Computed values

Within r²SCAN+U+rVV10, Br6 Co1 Cu1 Rb2 in P1̄ is found to have a cell volume per atom of 28.1 Å3/atom.